With DFT-HSE06, we obtain for hydrogen interstitial in low-density a-InGaZnO4 with a density of 4.75 g cm⁻³ (168-atom model no. 8, EF = E_CBM, chemical potential from ½H2) (remark: a learned potential made the glass; the activation energy is too high, to judge by measurements) an E_form,min + E_mig (long-range), charge +1 of 0.55 eV.